Computed values

amorphous SiO2 with a free OH density of 1.4 nm⁻², etch step (*O)3Si(OH) + HCl(g) → (*O)2SiCl(OH) + *OH (HCl breaking the Si-O back bond), at the Si that starts bonded to O at 1.62, O at 1.63, O at 1.65 and O at 1.66 Å, whose 1.66 Å bond breaks, 1.45 nm² cell / r²SCAN+rVV10 (remark: one patch of a glass that a learned potential made; one site of one small amorphous model; the surface is metastable, as it has a lower form) / calculated gap of the thin slab with its surface states (before the step) 5.79 eV / calculated gap of the thin slab with its surface states (at the transition state) 5.01 eV / calculated gap of the thin slab with its surface states (with the products adsorbed) 6.03 eV
Ge(110), with one H on each top Ge atom, etch step (*Ge)(*GeH)GeF2 + HCl(g) → (*GeH)GeClF2 + *GeH (HCl breaking the Ge-Ge back bond; once the site has reacted with 1 HF), 1.36 nm² cell / HSE06-D3(BJ)//r²SCAN+rVV10 (remark: its k-points omit Γ, so the gap may be too wide) / calculated gap of the thin slab with its surface states (before the step) 2.41 eV / highest occupied level of the slab (before the step, relative to vacuum) -5.42 eV / lowest unoccupied level of the slab (before the step, relative to vacuum) -3.01 eV / calculated gap of the thin slab with its surface states (at the transition state) 1.31 eV / calculated gap of the thin slab with its surface states (with the products adsorbed) 2.39 eV
β-phase Si3N4(0001) at coverages of 6.0 NH2 nm⁻² and 6.0 NH nm⁻², reaction N-H* + SiH3Cl → N-SiH3* + HCl (first ligand exchange), 1.50 nm² cell / HSE06-D3(BJ)//r²SCAN+rVV10 / calculated gap of the thin slab with its surface states (before the step) 4.14 eV / highest occupied level of the slab (before the step, relative to vacuum) -4.86 eV / lowest unoccupied level of the slab (before the step, relative to vacuum) -0.72 eV / calculated gap of the thin slab with its surface states (after the step, with any gaseous product gone) 4.33 eV / highest occupied level of the slab (after the step, with any gaseous product gone, relative to vacuum) -5.14 eV / lowest unoccupied level of the slab (after the step, with any gaseous product gone, relative to vacuum) -0.81 eV